Li₄NaF₅ [I4/mmm, #139], lattice parameters set to Li₄AgF₅ values / PBEsol / ⟨dNN⟩: 2.012 Å / mean distance between the sodium site and the 4 closest atoms: 2.221 Å
WCrO₆, atomically thin sheet, biaxially strained in plane by +3% / PBE / ⟨dNN⟩: 1.731 Å / thickness excluding van der Waals radii: 5.977 Å / smallest first-neighbour distance of chromium: 1.576 Å / maximum first-shell Cr–neighbour separation r_max: 1.594 Å
MoNbS₄, atomically thin sheet, lattice parameters set to MoVS₄ values / PBEsol / ⟨dNN⟩: 2.396 Å / thickness excluding van der Waals radii: 3.185 Å / mean distance between the niobium site and the 6 closest atoms: 2.422 Å
TiGe2O6 [C222], on the lattice of TiSi2O6 / PBE (remark: doubtful) / ⟨dNN⟩: 1.722 Å / mean distance between the germanium site and the 4 closest atoms: 1.718 Å